Simulation summary

crystal  case  functional  remark  core-level Ru 3d5/2 binding energy (from the Fermi level, calibrated to one measured line) [eV]
pristine RuAl (110) facet  surface Ru atom (bonded to 6 Al and 4 Ru, and to 2 I and Ti of the adsorbate; 0.4 Å above the adsorbate-free surface's top heavy atom) beside intact adsorbed TiI4, coverage 1.00 per nm²  PBEsol ΔSCF on r²SCAN+rVV10 geometries  its lab check passed, but had no case like this; partly dissociated, with a bond stretched by over 18%; its calibration, in a metal, may not carry over; at best metastable, as a reacted form is lower  279.06